{"compound": "monoclinic HfO2", "system": "Bi_Hf, net spin 1 μB at charge 0 and 0 μB at charge -1", "method": "DD-r2SCAN", "remark": "one charge is never the lowest (negative U); such values missed their lab check", "0 K emission peak width (FWHM) for capture of a CBM electron by the 0 charge state [eV]": 0.60}